r²SCAN+SOC gives C at the N position (C(N)) in Ti4BN2 in Cmcm, no. 63 (site fraction 1/12) a density of electronic states g(E) within roughly 0.4 eV on either side of the Fermi level of 0.448 states/eV per atom. r²SCAN+D3(BJ)-ATM predicts that ZrCu3 in C2/m, no. 12 has a density of electronic states g(E) within roughly 0.4 eV on either side of the Fermi level of 0.821 states/eV per atom. r2SCAN gives MnFe6Ga in P-6m2, no. 187 a density of electronic states g(E) within roughly 0.4 eV on either side of the Fermi level of 0.670 states/eV per atom, a degree of spin polarisation around EF of -50.58 % and a maximum site-projected spin moment of 3.836 μB. v2-sregTM predicts that C40 vanadium digermanide has a density of electronic states g(E) within roughly 0.4 eV on either side of the Fermi level of 0.515 states/eV per atom. rVV10 predicts that I at the Se position (I(Se)) (site 3 of 7) in ordered NbWSe3.5Te0.5 in P1, no. 1 (site fraction 1/14) has a density of electronic states g(E) within roughly 0.4 eV on either side of the Fermi level of 0.451 states/eV per atom. HSE06 predicts that Sn at the Al position (Sn(Al)) (14-fold site) in LuMn4Al8 in C2/m, no. 12 (site fraction 1/16) (remark: doubtful: the cell isn't fully relaxed) has a density of electronic states g(E) within roughly 0.4 eV on either side of the Fermi level of 0.276 states/eV per atom. PBEsol gives neutral Ti on the Mo site (Ti(Mo)) in TiMoCN in P-3m1, no. 164 (periodic cell with 32 atoms) a density of electronic states g(E) within roughly 0.4 eV on either side of the Fermi level of 0.473 states/eV per atom. HSE06 predicts that a neutral vacant Sc site (Va(Sc)) in Y2ScGa2 in P4/mbm, no. 127 (periodic cell with 30 atoms) has a density of electronic states g(E) within roughly 0.4 eV on either side of the Fermi level of 0.626 states/eV per atom. rVV10 gives La at the Hf position (La(Hf)) (next to 3 S and 3 Se) in ordered HfSSe0.25Te0.75 in P3m1, no. 156 (site fraction 1/12) a density of electronic states g(E) within roughly 0.4 eV on either side of the Fermi level of 0.266 states/eV per atom. PBEsol gives Sr4IrPt3Si4 in I-42m, no. 121 a density of electronic states g(E) within roughly 0.4 eV on either side of the Fermi level of 0.499 states/eV per atom. HSE06 gives SrPt4Ge12 in Im-3, no. 204 a density of electronic states g(E) within roughly 0.4 eV on either side of the Fermi level of 0.413 states/eV per atom. r²SCAN+D3(BJ)-ATM+SOC predicts that Li at the Mg position (Li(Mg)) (site 2 of 2) in Mg2ScWO6 in R3, no. 146 (site fraction 1/8) has a density of electronic states g(E) within roughly 0.4 eV on either side of the Fermi level of 0.433 states/eV per atom. optB88-vdW predicts that neutral Pt on the Sn site (Pt(Sn)) in LuPtSn in P31m, no. 157 (periodic cell with 27 atoms) has a density of electronic states g(E) within roughly 0.4 eV on either side of the Fermi level of 0.468 states/eV per atom. HSE06 gives a neutral vacant Ti site (Va(Ti)) in Ti2NbGe2 in P4/mbm, no. 127 (periodic cell with 40 atoms) a density of electronic states g(E) within roughly 0.4 eV on either side of the Fermi level of 0.421 states/eV per atom. PBEsol predicts that Bi at the Ta position (Bi(Ta)) in C15 TaV2 (12.5% Bi substitution) has a density of electronic states g(E) within roughly 0.4 eV on either side of the Fermi level of 1.089 states/eV per atom. PBEsol gives Fe at the Ni position (Fe(Ni)) (next to 6 Co and 6 Ni) in Co2Pt2Ni3 in R-3m, no. 166 (16.7% Fe substitution) a density of electronic states g(E) within roughly 0.4 eV on either side of the Fermi level of 1.289 states/eV per atom, a degree of spin polarisation around EF of -59.62 %, a total spin magnetic moment of the cell of 14.1 μB and a maximum site-projected spin moment of 2.568 μB. optB88-vdW gives Nb3W5 in Im-3m, no. 229 a density of electronic states g(E) within roughly 0.4 eV on either side of the Fermi level of 0.528 states/eV per atom. optPBE-vdW gives a neutral vacant Hf site (Va(Hf)) in Hf2TiPt9 in P4/mmm, no. 123 (periodic cell with 48 atoms) a density of electronic states g(E) within roughly 0.4 eV on either side of the Fermi level of 0.392 states/eV per atom. PBEsol predicts that 3R-lithium titanium disulfide in R-3m, no. 166 has a density of electronic states g(E) within roughly 0.4 eV on either side of the Fermi level of 0.499 states/eV per atom. r2SCAN gives neutral Co on the Mn site (Co(Mn)) in Mn2IrCo3Ga2 in P-4m2, no. 115 (periodic cell with 32 atoms) a density of electronic states g(E) within roughly 0.4 eV on either side of the Fermi level of 0.645 states/eV per atom, a degree of spin polarisation around EF of -3.80 %, a total spin magnetic moment of the cell of 37.3 μB and a maximum site-projected spin moment of 3.292 μB. HSE06 predicts that a neutral Ta vacancy in MgTa2Pd9 in P4/mmm (24-atom cell) has a density of electronic states g(E) within roughly 0.4 eV on either side of the Fermi level of 0.436 states/eV per atom. PBEsol gives In at the Ir position (In(Ir)) in yttrium iridate (Y2Ir2O7) in Fd-3m, no. 227 (site fraction 1/8) a density of electronic states g(E) within roughly 0.4 eV on either side of the Fermi level of 0.427 states/eV per atom. optPBE-vdW predicts that ordered Mo0.5W0.5SiGe in Cmmm, no. 65 has a density of electronic states g(E) within roughly 0.4 eV on either side of the Fermi level of 0.188 states/eV per atom. PBEsol predicts that NbNiSi in P4/nmm, no. 129 has a density of electronic states g(E) within roughly 0.4 eV on either side of the Fermi level of 0.682 states/eV per atom.